## monoclinic PbYbF7 [P21, monoclinic]
r2SCAN shifted to the HSE06 gap results
refractive index at 589 nm (at 11° from a): 1.49
refractive index at 589 nm (along b): 1.50
refractive index at 589 nm (at 23° from c): 1.51